Compound & Space group & Functional & Volume per atom [Å3/atom] \\
\hline
TaNb$_2$Si$_2$Ge$_4$ & P1 & DFT-PBEsol & 15.3 \\
PbBiO2F & P21/m & SevenNet-l3i5 (machine-learned potential) & 19.0 \\
PdAu$_6$In & Fmmm & PET-OMAD-S (machine-learned potential) & 17.0 \\
CdB$_2$ & P6/mmm & OFR2 & 11.2 \\
Ti$_2$Ni$_2$Al & P4/mbm & DFT-r2SCAN & 13.8 \\
ordered Cs$_{0.5}$Rb$_{0.5}$BrF$_6$ & R$\bar{3}$m & DFT-PBEsol & 17.8 \\
Ti$_2$ZnAl$_2$Ga & P2/m & PET-OMAD-S (machine-learned potential) & 15.2 \\
AuAg$_2$In & I$\bar{4}$m2 & DFT-PBEsol & 17.8 \\